First-principles data

| Compound | Symmetry | System | Theory | Surface energy σ [J/m2] |
|---|---|---|---|---|
| Bi$_4$RbSe$_7$ | C2/m, no. 12 | (20$\bar{3}$) face | r2SCAN+rVV10 | 0.33 |